crystal & space group & case & method & remark & result \\
\hline
ordered Ag$_{3}$OCl$_{0.5}$Br$_{0.5}$ & P4/mmm, No. 123 & - & SevenNet-0 (machine-learned potential) & - & formation enthalpy -0.2 eV/atom \\
ordered Si$_{0.5}$Ge$_{0.5}$ & P6$_{3}$mc, No. 186 & initial symmetry P63mc & GFN1-xTB (tight binding) & - & V/N 23 Å³ per atom \\
ordered Hf$_{0.5}$Zr$_{0.5}$GeO$_{4}$ & I$\bar{4}$, No. 82 & [001] axis strained uniaxially by -1.5% & PBEsol & - & unit-cell parameter a 4.877 Å; lattice constant c 10.35 Å; ρ$_{calc}$ 7.326 g/cm^3; mean nearest-neighbour (NN) spacing 1.839 Å; shortest Zr nearest-neighbour distance 2.142 Å; distance from zirconium to the furthest atom in its first coordination sphere 2.234 Å \\
GaAl$_{2}$AsSb$_{2}$ & P3m1, No. 156 & - & r2SCAN & - & V/N 27 Å³ per atom \\
bromellite (BeO) & - & [0001] axis strained uniaxially by -0.8% & Tersoff (force field) & - & ΔE vs. the undeformed cell 0.725 meV atom⁻¹; σ$_{uniaxial}$ (tensile > 0) -3.926 GPa \\
CrCoSeTe & - & ultrathin sheet & PBE & doubtful & workfunction 4.3 eV \\
Ni$_{2}$CuAl$_{3}$ & P4mm, No. 99 & - & MACE-MPA-0 (machine-learned potential) & - & formation enthalpy -0.4 eV/atom \\
NbCu & P63/mmc & - & MACE-MPA-0 (machine-learned potential) & - & formation enthalpy 0.6 eV/atom \\
cubic LaGaO$_{3}$ & - & - & r2SCAN & - & conduction-band effective mass 0.60 m₀ \\
ordered Zr$_{0.5}$Ti$_{0.5}$N & P$\bar{6}$m2, No. 187 & initial symmetry P$\bar{6}$m2 & WC & - & DOS near E$_{F}$ (about ±0.2 eV) 0.287 states/eV per atom \\
ScGaAl$_{2}$O$_{6}$ & R3, No. 146 & - & MACE-MPA-0 (machine-learned potential) & - & G$_{Hill}$ 98.55 GPa; VRH-averaged elastic modulus E 254.0 GPa; elastic stiffness c11 364.7 GPa; elastic stiffness c12 156.6 GPa; elastic stiffness c13 112.6 GPa; elastic stiffness c33 319.9 GPa \\
SnPb$_{5}$Ge$_{6}$ & P$\bar{4}$m2, No. 115 & - & PET-OMAD-S (machine-learned potential) & - & G$_{Hill}$ 14.15 GPa; VRH-averaged elastic modulus E 38.14 GPa; elastic stiffness c11 63.15 GPa; elastic stiffness c12 26.63 GPa; elastic stiffness c13 35.67 GPa; elastic stiffness c33 53.26 GPa \\